DFT results

We ran hybrid DFT (HSE06) on a neutral Mg vacancy (next to 3 Se and 1 Te) in Mg2Cd3Se2Te3 (Cm) (30-atom cell) and found that its calculated largest energy gap near the Fermi level is 2.006 eV and its calculated energy gap between occupied and unoccupied states is 0.000 eV.

We ran hybrid DFT (HSE06) on the point defect Va_Al^× (site 2 of 2) in Al2SnWO8 (Cm, No. 8) (36-atom supercell) and found that its calculated largest energy gap near the Fermi level is 2.587 eV, its calculated energy gap between occupied and unoccupied states is 0.264 eV, its M_tot per cell is 3 Bohr magnetons and its highest spin moment of any atom is 0.673 Bohr magnetons.